Calculated properties

[r²SCAN] Sr2Y2Se5 (space group Pnnm): atomic volume = 28.6 Å^3/atom